Formula & Symmetry & Functional & Bulk modulus [GPa] & experiment \\
\hline
Ba$_{3}$BPO$_{3}$ & P6$_{3}$/mmc & SevenNet-0 (machine-learned potential) & 46 & - \\
PdFe5 & P-6m2 & SevenNet-l3i5 (machine-learned potential) & 164 & - \\
w-BN & P63mc & PBEsol & 388 & bulk modulus 400 GPa (wurtzite, 300 K) \\
cubic CsPbBr$_{3}$ & - & PBEsol & 21 & CsPbBr3 (Pnma): bulk modulus 15.5 GPa \\